Within r²SCAN, off-center Cl_Si in yttrium silicide YSi (space group Cmcm) is found to have a ΔV_rel, 192-site supercell of 8.2 Å^3, a minimum interatomic distance between the defect atom and Y of 2.52 angstrom, a Δr(Cl), displacement of the defect atom from the site centre of 0.80 angstrom and a Bader charge on the Cl point-defect atom of -1.01 e. The etch step (*Si)SiH2F + HF(g) → *SiH + SiH2F2(g) (HF breaking the last Si-Si back bond) on Si(111), with one H on each top Si atom (1.15 nm² cell) was studied in r2SCAN+rVV10, where its ΔZPE of activation from the adsorbed state equals -0.11 eV, its difference in zero-point vibrational energy between the transition state and the separated reactants equals -0.04 eV, its zero-point energy correction to the pre-reaction adsorption energy equals 0.06 eV and its reaction ZPE change, ΔZPE_rxn (separated products minus separated reactants) equals 0.02 eV. Within r2SCAN+rVV10, a free-standing (010) slab of monoclinic (P21/c) HfO₂ with 6 cation layers (with 1 NH3 taken up on each face per 26 Å² cell) (remark: not checked against measurements) is found to have a layer-averaged bond length for cation layer 1 (layer 1 outermost, both faces averaged) of 2.127 angstrom, a layer-averaged bond length for cation layer 2 (layer 1 outermost, both faces averaged) of 2.124 angstrom and a layer-averaged bond length for cation layer 3 (layer 1 outermost, both faces averaged) of 2.127 angstrom. Within transition-state theory on rev-vdW-DF2//r2SCAN+rVV10, HfCl4 adsorbed on a full inhibitor layer of 3-hexyne (bound by hexyne + H* → C6H11*; 2.7 per nm²) on amorphous MoO₃ with 4.1 × 10¹⁴ OH/cm² (model of Mo native oxide) (1.46 nm² cell, gas at 10 Pa) (remark: not checked against measurements; one patch of a glass that a learned potential made; with estimated vibrations) is found to have a log10 θeq of the intact molecule at 250 °C, neglecting reactions of -6.1. individual Au atom on a free-standing 1H-MoTe₂ monolayer in which O occupies one Te site of the upper Te plane was studied in RPBE on r2SCAN+rVV10 geometries (remark: the same calculation in r2SCAN+rVV10 missed its lab check), where its ΔETS for atom permeation, referenced to the gas-phase atom equals 1.36 eV and its ΔETS for passing through the sheet (ref. adatom on pristine sheet) equals 2.01 eV. Within transition-state theory on optB88-vdW//r2SCAN+rVV10, bis(cyclopentadienyl)ruthenium adsorbed on bare Mo(110) slab (1.12 nm² cell, gas at 10 Pa) (remark: not checked against measurements; crowded by its periodic images; the adsorbed molecule has a nearly broken bond) is found to have a log10 θeq of the intact molecule at 250 °C, neglecting reactions of 0.0. Within PBE0-D3(BJ)//ωB97X-D3(BJ), the gas-phase dissociative ionization e⁻ + SnMe4 → SnMe3⁺ + CH3 + 2 e⁻ (remark: not checked against measurements) is found to have a thermodynamic threshold energy at 0 K of 9.19 eV. near-interface oxygen vacancy in a-Al₂O₃/a-InGa₃Zn₂O₈ (2.0 Å into the amorphous Al2O3 from interface 1) was studied in HSE (remark: one site in one model; one charge is only metastable; includes a wider rearrangement of the stack; an unsure charge correction; a lower structure may be missing; this method missed its lab check), where its +2/+1 trap level above the valence band edge of amorphous InGa₃Zn₂O₈ equals 4.21 eV and its +2/0 trap level above the valence band edge of amorphous InGa₃Zn₂O₈ equals 3.36 eV. Co_Rh at the Σ3 (111)[11̄0] STGB in CsCl-type RhAl (substituting on the most open Rh site, one solute atom per 0.61 nm²) was studied in r²SCAN (remark: not checked against measurements), where its E_seg vs. substitutional solute in bulk RhAl (E_seg < 0: segregation favored) equals 0.51 eV. Within binary-encounter-Bethe (BEB) theory on Hartree-Fock orbitals with an ωB97M-V threshold, gaseous MnCp(OH) (name: (cyclopentadienyl)(hydroxo)manganese) (remark: not checked against measurements; its ionization threshold is unsure; Hartree-Fock's electronic state may differ from DFT's) is found to have a ⟨σ_ion v⟩ for Maxwellian electrons at kT_e = 2 eV of 6.8e-16 m³/s, a ⟨σ_ion v⟩ for Maxwellian electrons at kT_e = 3 eV of 4.2e-15 m³/s, a ⟨σ_ion v⟩ for Maxwellian electrons at kT_e = 5 eV of 2.3e-14 m³/s and a ⟨σ_ion v⟩ for Maxwellian electrons at kT_e = 10 eV of 1.1e-13 m³/s. A nearest-neighbor Hᵢ–V_Si pair in zinc-blende SiGe (an ordered alloy, charge -1, spin 1, about C3v symmetry, nucleus: Ge with 3 Si at 2.40 to 2.43 Å and 1 H at 2.74 Å, with the most spin, mean of 3 alike) was studied in DD-PBE0 on HSE06 geometries (remark: the isotropic part lacks core polarization), where its ⁷³Ge Fermi contact hyperfine interaction equals -90.9 MHz and its ⁷³Ge anisotropic hf coupling A_aniso (A∥ = A_iso + 2A_aniso) equals -6.03 MHz. An In atom (neighbours O at 2.12, 2.12, 2.13, 2.16 and 2.30 Å; nearest metal Zn at 2.86 Å; 4.74 Å from the defect) at an O vacancy (charge +1; the missing O was bonded to 2 In and 2 Zn; nearest metals Zn at 1.8 Å, Zn at 2.3 Å, In at 2.4 Å, In at 2.6 Å and Zn at 2.8 Å) in amorphous In-Zn mixed oxide with a molar In-to-Zn ratio of 1:3 was studied in HSE06 on r2SCAN geometries (remark: a learned potential made the glass; it may ionize in a larger cell; this form is never the stable one in HSE06), where its local s spin magnetization inside the PAW sphere equals 0.006 electrons, its l = 1 projected spin population in the atom's PAW augmentation sphere equals 0.001 electrons and its local d spin magnetization in the PAW sphere equals 0.000 electrons. tetragonal (P42/nmc) Hf₀.₅Zr₀.₅O₂:Gd with Gd at a cation-site fraction of 6.25% and compensating V_O at an O-site fraction of 1.56% (clamped to the polar phase's (001) plane at 0% biaxial strain, in its own lowest orientation, one quasi-random Hf15Zr15Gd2O63 cell) was studied in r2SCAN+rVV10 (remark: the tetragonal cell is distorted, and is tetragonal only on average), where its mean BEC of Gd equals 4.03 e, its mean BEC of Hf equals 5.23 e, its mean BEC of Zr equals 5.34 e and its mean BEC of O equals -2.65 e. Within ωB97M(2)//PBE0-D3(BJ), gaseous Zr(NMe2)2 (remark: a ground state's spin is unsure) is found to have an energy of the triplet above the singlet of 5.2 kJ mol⁻¹. Within PBEsol ΔSCF on r2SCAN+rVV10 geometries, an Al atom (in C2H6Al; bonded to 2 C, and to 3 Rh of the surface) of reacted AlHMe2 (split into C2H6Al (on Rh) and H (on Rh)) on Rh(111) (clean surface) (coverage 1.01 per nm²) (remark: not checked against measurements; other products may be lower) is found to have a core-level Al 2p3/2 binding-energy shift (relative to Al bonded to H and 2 C in gaseous AlHMe2, after adding the adsorbate-free surface's work function) of -2.07 eV. Within r2SCAN+rVV10, NH3 adsorbed on 4H-SiC(0001), with one OH on each top Si atom (coverage 1.02 per nm², intact) (remark: an idealized termination) is found to have an E_def(surface) of 0.31 eV, an adsorbate deformation energy of 0.01 eV, an adsorbate-slab interaction energy, excluding deformation energies of -0.78 eV, an Ec^nl contribution to E_ads of -0.11 eV, a ΔZPE_ads of 0.10 eV and a highest harmonic vibrational frequency of the adsorbate of 3614 cm^-1. A freestanding 0.71 nm (111) film of Au (space group Fm3̄m) (3 atomic layers, 300 K, current along [1-21]) was studied in PBEsol + non-self-consistent spin-orbit coupling on rescaled r2SCAN geometries (remark: not checked against measurements), where its ballistic conductance per unit width G/W equals 8.40 G₀/nm, its ballistic conductance per unit cross-sectional area equals 0.920 ×10¹⁵ S/m², its area-normalized ballistic conductance relative to bulk equals 1.04 and its electrical conductivity normalized to the bulk value for the same constant relaxation time equals 1.06. OH⁻-induced Si–O bond scission in Si(CH₃)₂(OH)–OSi(OH)₃ (low-k OSG cluster model) in aqueous solution (3 further explicit waters, etchant at 1 mol/L, associative path) was studied in LC-ωPBE-D3(BJ)/SMD//B3LYP-D4 (remark: this method missed its lab check), where its activation free energy at 25 °C (largest rise from the reactants or any earlier minimum) equals 83.0 kJ mol⁻¹ and its log10(k_Eyring/s⁻¹) per bond at 25 °C with 1 mol/L etchant equals -1.8. Within rev-vdW-DF2//r2SCAN+rVV10, the reaction Mo(PhEt)2 → Mo(PhEt)* + PhEt* (Mo(PhEt)2 = bis(ethylbenzene)molybdenum) at a full inhibitor layer of butylphosphonic acid (bound by BuPO3H2 → PC4H10O3* + ½ H2; 5.6 per nm²), less one molecule per cell, on pristine TiN(100) (1.78 nm² cell) (remark: not checked against measurements; a structure isn't fully relaxed; a surface atom is drawn up, over an unknown barrier; its electronic state is in doubt; the top may be a constrained point on the way into the layer) is found to have a ΔE‡ relative to the separated reactants of 8.10 eV and a ΔETS, inhibited minus uninhibited surface, each at its best site of 7.90 eV. Within PBEsol ΔSCF on HSE06 geometries, a Zr atom (bonded to 1 H at 1.99 Å and 7 O at 2.07 to 2.44 Å; bonded to the added H; 3.6 Å into the orthorhombic Hf0.5Zr0.5O2 from the interface) at interstitial H (charge -1; 3.4 Å into the orthorhombic Hf0.5Zr0.5O2 from the interface) in a stack of orthorhombic Hf0.5Zr0.5O2(100) on amorphous SiO2 (remark: atoms' shifts narrowly missed their lab check; one small model of the interface; the alloy is an ordered stand-in) is found to have a core-level Zr 3d binding-energy shift (relative to the mean line inside the orthorhombic Hf0.5Zr0.5O2 without the defect) of -0.65 eV, an initial-state part of the Zr 3d shift (relative to the mean line inside the orthorhombic Hf0.5Zr0.5O2 without the defect) of -0.55 eV and a final-state (screening) component of the Zr 3d binding-energy shift with respect to the mean peak position inside the orthorhombic Hf₀.₅Zr₀.₅O₂ without the defect of -0.10 eV. Within harmonic transition-state theory on optB88-vdW//rev-vdW-DF2, the transfer of one hydrogen atom from CH₃CHCH₂* to the surface, leaving CH₂CHCH₂*, on Co/Si-terminated CoSi(100) with Si preadsorbed at an areal density of 15.4 nm⁻² (1.17 nm² cell) (remark: the same calculation in rev-vdW-DF2 missed its lab check on clean surfaces' barriers; the barrier may be too high, as the path starts above the reactants' lowest state; the surface itself rearranges; the layer rearranges into a higher form than its reference, and a lower one may exist) is found to have a log₁₀ of the surface reaction probability per collision from the gas phase at 300 °C of -3.7. Within HSE06 ΔSCF on r2SCAN+rVV10 geometries, a surface Al atom (bonded to 3 O, and to N of the adsorbate; 0.5 Å above the adsorbate-free surface's top heavy atom) beside the adsorbed product of the step SiMe2(NMe2)2 → SiMe2(NMe2)* + NMe2* on bare α-Al2O3(0001) (coverage 0.73 per nm²) (remark: its lab check passed, but had no case like this; the product may have lower forms) is found to have an Al 2p3/2 binding energy shift relative to the substrate peak of -1.51 eV. the Re⁺ + I⁻ ion-pair channel in gas-phase electron–ReI collisions was studied in ωB97M-V//ωB97X-D3(BJ) (remark: not checked against measurements; a ground state's spin is unsure), where its thermodynamic threshold energy at 0 K equals 6.74 eV. Within PBE0-D3(BJ), the gas-phase reaction Cu(dmap)2 → Cu(CH3N(CH3)CH2CHO)(dmap) + CH3 (dmap: 1-dimethylamino-2-propoxide) (remark: not checked against measurements; a species has a lower, rearranged form) is found to have a heat of reaction, ΔH, at 298 K of 288.8 kJ mol⁻¹ and a reaction entropy ΔS at T = 298 K and p = 1 bar of 197 J/(mol K). the aqueous-phase Si-H cleavage reaction between HF and the Si(SiH₃)(OH)₂-H cluster representing silicon (3 further explicit waters, etchant at 1 mol/L, associative path) was studied in ωB97M-V/C-PCM//B3LYP-D4 (remark: this method missed its lab check; the change with temperature is unreliable), where its log10(k_Eyring/s⁻¹) per bond at 80 °C with 1 mol/L etchant equals 1.6. Within r2SCAN+rVV10, Al(111)-supported Cu5 cluster (lowest heaped or upright form) is found to have a d_min(Cu-Cu) in the cluster of 2.38 angstrom, a nearest-neighbour distance to surface Al of 2.38 angstrom, a net spin magnetisation of the cluster by Hirshfeld partitioning of 0.0 μ_B and an adhesion energy of the cluster to the support, without cluster relaxation energy (positive = attractive) of 8.61 eV. Within r2SCAN-D4//ωB97X-D3(BJ), dissociative electron attachment to gas-phase SiOCl₂ yielding SiOCl⁻ + Cl (remark: not checked against measurements) is found to have a thermodynamic threshold energy at 0 K of 1.33 eV. Within B2GP-PLYP-D3(BJ)//ωB97X-D3(BJ), the gas-phase dissociative electron attachment e⁻ + ZrCl(OH) → Zr(OH) + Cl⁻ (remark: not checked against measurements; a ground state's spin is unsure; spin-contaminated) is found to have a thermodynamic threshold energy at 0 K of 1.73 eV. a rutile TiO₂ supercell (8 formula units) with 1 Sc substituting for Ti and 1 F for O (lowest arrangement found, stress-free, space group Imm2) was studied in r2SCAN+rVV10 (remark: not checked against measurements), where its Ti-site ECoN equals 5.7, its maximum titanium offset with respect to its site in the ideal structure equals 0.18 angstrom, its maximum fluorine offset with respect to its site in the ideal structure equals 0.01 angstrom and its maximum oxygen offset with respect to its site in the ideal structure equals 0.12 angstrom. the gas-phase dissociative ionization e⁻ + Hf(SH)4 → Hf(SH)3 + SH⁺ + 2 e⁻ was studied in r2SCAN-D4//ωB97X-D3(BJ) (remark: not checked against measurements), where its thermodynamic threshold energy at 0 K equals 14.46 eV. Within r²SCAN, ZB GaN:Be (Be on 6.25% of cation sites, compensating V_N on 2.08% of N sites) (stress-free, one quasi-random Ga45Be3N47 cell) (remark: not checked against measurements) is found to have an a of 4.480 angstrom. Within HSE06 ΔSCF on r2SCAN+rVV10 geometries, a C atom (in a molecule with no bond to the surface; bonded to 2 H, O and C) of intact adsorbed BuOH on silanol-terminated SiO₂ (α-cristobalite, (101) face) with 4.9 single ≡Si–OH sites per nm² (coverage 0.61 per nm²) (remark: its lab check passed, but had no case like this) is found to have a binding energy Eb of the carbon 1s level with respect to the vacuum level of the surface without adsorbates (calibrated to one measured line) of 292.32 eV.